Formula  Case  Functional  Remark  Base-10 logarithm of the ratio of uptake rates on H-passivated Ge versus SiO2 at 400 °C  Base-10 logarithm of the ratio of uptake rates on H-passivated Ge versus SiO2 at 550 °C
hydrogen-terminated germanium (100) (2×1, one hydrogen per dimer atom) compared to amorphous SiO2 with 4.1 OH groups per square nanometer  initial uptake of MoOCl4 with no inhibitor, precursor at 10 Pa  transition-state theory on rev-vdW-DF2//r2SCAN+rVV10 (no better than guessing on published processes)  this method missed its lab check on sticking probabilities; first steps on ideal surfaces, not a film's selectivity; one patch of a glass that a learned potential made; the slab has a lower form; this approach missed its lab check on selectivity; uptake on H-terminated Ge may be too low  -1.9  -1.3